DFT results

Q: What does DFT (r2SCAN) give for Cl substituting for Se in AgZn2GaSe4 (space group I-42m) (1 in 16)?
A: The lattice parameter along the a axis is 5.809 Å, the cell length c is 11.40 Å, the average of the 4 shortest interatomic distances from the doping site is 2.659 Å and the ΔV/V (per-atom volumes) is 1.183 %.

Q: What does hybrid DFT (HSE06) give for Ca1 Rh1 Zn2 (space group Cmcm)?
A: The heat of formation is -0.47 eV/atom.

Task: estimate the HSE12s+SOC result for Ba2 Ca1 Mo1 O6 (010) (space group C2/m) (8.8 Å film).
Answer: electron affinity χ 2.97 eV

Q: What does DFT (r2SCAN) give for I substituting for Br in NaBrF2 (space group P63/mmc) (1 in 8)?
A: The lattice parameter along the a axis is 3.769 Å, the cell length c is 11.83 Å, the average of the 2 shortest interatomic distances from the doping site is 2.125 Å and the ΔV/V (per-atom volumes) is 1.901 %.

Task: estimate the hybrid DFT (HSE06) result for Si1 Ti2 Zn5 (100) (space group Pbam) (13.7 Å film).
Answer: computed E_gap 0.00 eV

Q: What does MACE-MPA-0 (machine-learned potential) give for Mg1 O6 Zn5 (100) (space group C2/m) (6.4 Å film)?
A: The γ_surf is 0.69 J/m2.

Q: What does HSE12s give for a two-dimensional crystal of Cd1 I4 V1 (space group C2/m) (1 layer)?
A: The largest single-site spin moment (m_max) is 2.706 μB.

Q: What does DFT (PBEsol) give for Mn2 Si2 Sr1 (space group Fmmm)?
A: The computed E_gap is 0.00 eV.